Q: What does r2SCAN+rVV10 give for a surface N atom (bonded to H and 2 Si; 0.1 Å below the adsorbate-free surface's top heavy atom) beside reacted HF (split into F (on Si) and H (on N)) on bare β-Si3N4(10-10) (coverage 0.76 per nm²) (remark: other products may be lower)?
A: The internuclear distance of the nitrogen-hydrogen bond is 1.02 Å, the N-Si bond length (min) is 1.69 Å and the length of the longest nitrogen–silicon bond is 1.70 Å.

Q: What does r2SCAN+rVV10 give for an N atom (in C2H7N, which has no bond to the surface; bonded to H and 2 C) of reacted Hf(NMe2)4 (split into C6H18HfN3 (on Hf and O) and C2H7N (with H from the slab, with no bond to the surface)) on hydroxylated monoclinic HfO2 (-111) facet with 2.3 terminal OH and 2.3 μ-OH groups per nm² (at a coverage of 0.76/nm²) (remark: other products may be lower)?
A: The internuclear distance of the nitrogen-hydrogen bond is 1.02 Å, the N-C bond length (min) is 1.44 Å, the length of the longest nitrogen–carbon bond is 1.45 Å and the height above the topmost non-hydrogen atom of the adsorbate-free surface is 1.7 Å.

Q: What does r2SCAN+rVV10 give for a surface N atom (bonded to 2 H and Al, and to Al of the adsorbate; donating 2 H bonds to N; level with the adsorbate-free surface's top heavy atom; one of 2 alike) beside the adsorbed product of the step N-H* + AlBr3 → N-AlBr2* + HBr on AlN(10-10), with one NH2 on each top Al and one H on each top N (coverage 1.08 per nm²) (remark: the product may have lower forms)?
A: The internuclear distance of the nitrogen-hydrogen bond is 1.02 Å, the internuclear distance of the nitrogen-aluminum bond is 1.90 Å, the surface–adsorbate N–Al bond length is 2.04 Å and the shortest H···acceptor distance for H-bonds donated to N is 2.23 Å.

Task: estimate the r2SCAN+rVV10 result for an N atom (in C6H19HfN4; bonded to H, N and Hf; accepting an H bond from O) of the adsorbed product of the step O-Hf(NEtMe)3* + N2H4 → O-Hf(NEtMe)2(NHNH2)* + HNEtMe (earlier: Hf(NEtMe)4 binds at O-H and loses NEtMe as HNEtMe) on hydroxylated α-cristobalite SiO2(101) (single silanols, 4.9 OH/nm²) (at a coverage of 0.61/nm²) (remark: the product may have lower forms).
Answer: internuclear distance of the nitrogen-hydrogen bond 1.02 Å, bond length d(N-N) 1.44 Å, internuclear distance of the nitrogen-hafnium bond 2.13 Å, hydrogen-bond distance to the H of the donor O–H group 1.94 Å and height above the topmost non-hydrogen atom of the adsorbate-free surface 1.2 Å

Task: estimate the r2SCAN+rVV10 result for an N atom (bonded to 3 H, and to Al of the surface) of intact adsorbed NH3 on a-Al2O3 (7.2 F/nm²) (at a coverage of 0.90/nm²) (remark: one small patch, and a learned potential made the glass; the surface is metastable, as it has a lower form; a bond of the surface opens).
Answer: internuclear distance of the nitrogen-hydrogen bond 1.02 Å, N(adsorbate)-Al(surface) bond distance 2.00 Å and height above the topmost non-hydrogen atom of the adsorbate-free surface 0.3 Å

Q: What does r2SCAN+rVV10 give for an N atom (in NH; bonded to H, and to 3 Ru of the surface) of reacted atomic N (turned into NH (with H from the slab, on Ru)) on Ru(0001) surface with a monolayer of hydrogen adsorbed at fcc hollow sites (at a coverage of 0.99/nm²) (remark: other products may be lower)?
A: The internuclear distance of the nitrogen-hydrogen bond is 1.02 Å, the length of the shortest bond from nitrogen to surface ruthenium is 1.99 Å, the longest N–Ru bond length to the surface is 2.00 Å and the height above the topmost non-hydrogen atom of the adsorbate-free surface is 1.4 Å.

Task: estimate the r2SCAN+rVV10 result for a surface N atom (bonded to 2 H, and to Si of the adsorbate; donating an H bond to Cl, donating an H bond to N; 1.4 Å above the adsorbate-free surface's top heavy atom) beside reacted SiH2Cl2 (split into ClH4NSi (with NH2 from the slab, with no bond to the surface) and Cl (on Si)) on Si(100)-(2×1), with one NH2 and one H on each dimer, and every NH2 on the same side of the row (coverage 0.85 per nm²) (remark: other products may be lower).
Answer: internuclear distance of the nitrogen-hydrogen bond 1.01 Å, surface–adsorbate N–Si bond length 1.69 Å, H···N hydrogen-bond length (as donor) 2.39 Å and H···Cl hydrogen-bond length (as donor) 2.57 Å

Q: What does r2SCAN+rVV10 give for an N atom (bonded to H, N and C, and to Cu of the surface) of intact adsorbed MeNHNH2 on pristine Cu(111) (at a coverage of 1.14/nm²)?
A: The internuclear distance of the nitrogen-hydrogen bond is 1.02 Å, the bond length d(N-N) is 1.45 Å, the internuclear distance of the nitrogen-carbon bond is 1.46 Å, the N(adsorbate)-Cu(surface) bond distance is 2.13 Å and the height above the topmost non-hydrogen atom of the adsorbate-free surface is 2.1 Å.